Simulation summary

Calculations on PdBe$_{35}$Se$_{36}$ (space group Cm) with DFT (r2SCAN) yield a density of 4.17 g/cm³, an energy above competing phases of 107 meV/atom and a cohesive energy of 3.98 eV/atom.